{"compound": "In2Se3", "space_group": "Imm2", "system": "Dy on In's site", "method": "r²SCAN+rVV10 with HSE06 band edges", "N_unpaired (excluding 4f, q = +1)": 1, "N_unpaired (excluding 4f, q = 0)": 0.00}
{"compound": "NaW₂O₉As", "space_group": "P2₁2₁2₁, #19", "system": "V_{As}, in the growth that favours it most", "method": "r²SCAN with HSE06 band edges", "remark": "further charges may be stable", "defect formation enthalpy with the Fermi energy at midgap [eV]": 5.65}
{"compound": "AlPtU", "space_group": "P6̄2m, #189", "system": "(112̄1) facet, Al-terminated, with Pt beneath and, on the other side, terminated by 2 Pt, with 2 U beneath", "method": "DFT-r2SCAN", "avg. surface energy γs [J/m2]": 1.39, "mean direction-averaged surface stress (tensile positive) [N/m]": 1.5}
{"compound": "Ca4Ru6O19", "space_group": "I23", "system": "neutral O vacancy, site 2a at 0 0 0, O-rich", "method": "DFT-r2SCAN", "formation energy before geometry optimization [eV]": 5.44}
{"compound": "ullmannite-type IrBiS", "system": "V_{Bi}, in the growth that favours it most", "method": "r²SCAN with HSE06 band edges", "formation energy E_f of the defect with charge +3 for a Fermi level at the top of the valence band [eV]": 3.05, "formation energy E_f of the defect with charge +1 for a Fermi level at the top of the valence band [eV]": 3.00, "formation energy E_f of the defect with charge -1 for a Fermi level at the top of the valence band [eV]": 4.56, "formation energy E_f of the defect with charge -2 for a Fermi level at the top of the valence band [eV]": 5.54, "formation energy E_f of the defect with charge -3 for a Fermi level at the top of the valence band [eV]": 7.48}
{"compound": "Sc3WO7", "space_group": "C2221", "system": "(011) surface, ending in 3 O over 2 O, from the bulk band edges", "method": "r²SCAN+U", "valence band maximum below the vacuum level [eV]": 5.44}
{"compound": "Zn2GeSiN4", "space_group": "I-4", "system": "Zn migration by the interstitial mechanism, charge: 2, path: the easiest that leads in all three directions", "method": "r²SCAN on a learned potential's paths", "3D migration barrier [eV]": 0.99}
{"compound": "Pb3SnTe4", "space_group": "Pm-3m", "system": "(110) surface, ending in half a plane of Pb2Te2 over PbSnTe2, from the bulk band edges", "method": "DFT-HSE06", "E_vac − E_CBM [eV]": 3.67}
{"compound": "Mg₃Se₂S", "space_group": "Cc, #9", "system": "(010) facet, Mg₂Se₂-terminated, with Mg₂SeS beneath, from the bulk band edges", "method": "r²SCAN+rVV10", "valence band maximum below the vacuum level [eV]": 6.62}
{"compound": "corundum-type In₂S₃", "system": "(011̄2) facet, S-terminated, with In beneath", "method": "DFT-r2SCAN", "shift of the outer S atoms toward the vacuum, relative to the slab midplane [Å]": 0.09}
{"compound": "CaC₂", "space_group": "I4/mmm, #139", "system": "(310) facet, CaC₂-terminated, with CaC₂ beneath, from the bulk band edges", "method": "DFT-HSE06", "valence band maximum below the vacuum level [eV]": 6.01}
{"compound": "SrSi₇P₁₀", "space_group": "P1, #1", "system": "C_{P}, site 1a at 0.35 0.43 0.25", "method": "r²SCAN with HSE06 band edges", "remark": "further charges may be stable", "number of unpaired electrons in the 0 charge state": 1, "number of unpaired electrons in the -1 charge state": 0.00}
{"compound": "V₂Bi₄O₁₁", "space_group": "Cm, #8", "system": "Hᵢ, in the growth that favours it most", "method": "r²SCAN with HSE06 band edges", "remark": "further charges may be stable; The perfect crystal gains by a distortion that a defect or a carrier set off in another calculation, so it is probably unstable at 0 K, and these numbers are for the undistorted form", "defect formation enthalpy with the Fermi energy at midgap [eV]": 0.22}
{"compound": "stannite-type ZnCu₂GeSe₄", "system": "V_{Se}, in the growth that favours it most", "method": "r²SCAN with HSE06 band edges", "remark": "further charges may be stable", "defect formation enthalpy with the Fermi energy at midgap [eV]": 1.71}
{"compound": "SnO", "system": "interstitial copper diffusion, tetragonal, q=+1", "method": "RPA+ on HSE06's orbitals", "remark": "this method missed its lab check", "activation energy for migration in the (0 0 1) plane [eV]": 0.47}
{"compound": "Ir₃Si₅", "space_group": "P2₁/c, #14", "system": "Al_{Si}, site 4e at 0.14 0.11 0.89", "method": "DFT-HSE06", "ε(0/-1) − Ev [eV]": 0.01, "Ec − ε(0/-1) [eV]": 1.49}
{"compound": "GaI₃O₉", "space_group": "P6₃, #173", "system": "Oᵢ", "method": "r²SCAN with HSE06 band edges", "ε(+2/+1) − Ev [eV]": 1.34, "Ec − ε(+2/+1) [eV]": 3.57, "ε(+1/0) − Ev [eV]": 1.81, "Ec − ε(+1/0) [eV]": 3.10, "ε(0/-2) − Ev [eV]": 2.58, "Ec − ε(0/-2) [eV]": 2.32}
{"compound": "alpha-Al₂O₃", "system": "C_{O}-Zr_{Al}", "method": "DFT-HSE06", "complex binding energy (energy released on pairing) for Fermi level in the middle of the gap [eV]": 1.23, "complex binding energy (energy released on pairing) for neutral defects [eV]": 3.62}
{"compound": "BaAs₃", "space_group": "C2/m, #12", "system": "(100) facet, As-terminated, with 2 As beneath", "method": "r²SCAN+rVV10", "surface formation energy [J/m2]": 0.62}
{"compound": "Ba₃Sb₂S₇", "space_group": "C2/c, #15", "method": "r²SCAN+rVV10 with HSE06 band edges", "EC − EF at the n-type dopability limit [eV]": 1.20}
{"compound": "Co₃TmB₂", "space_group": "P6/mmm, #191", "system": "(112̄0) facet, terminated by a half-occupied layer of Co, with TmCoB₂ beneath", "method": "DFT-r2SCAN", "workfunction [eV]": 4.18}
{"compound": "AlFe₄VSi₂", "space_group": "R3̄m, #166", "system": "(0001) facet, Al-terminated, with Fe beneath, from the bulk band edges", "method": "DFT-r2SCAN", "valence band maximum below the vacuum level [eV]": 4.63}
{"compound": "double perovskite MoZnSr₂O₆", "space_group": "I4/m, #87", "system": "Zn_{Sr}, in the growth that favours it most", "method": "r²SCAN with HSE06 band edges", "formation energy E_f of the defect with charge +3 for a Fermi level at the top of the valence band [eV]": -0.74, "formation energy E_f of the defect with charge +2 for a Fermi level at the top of the valence band [eV]": 0.22, "formation energy E_f of the defect with charge 0 for a Fermi level at the top of the valence band [eV]": 2.48, "formation energy E_f of the defect with charge -2 for a Fermi level at the top of the valence band [eV]": 10.09}
{"compound": "K2VO2F3", "space_group": "Pnma", "system": "(101) surface, ending in 2 O over K", "method": "DFT-r2SCAN", "shift of the outer O atoms toward the vacuum, relative to the slab midplane [Å]": -0.01}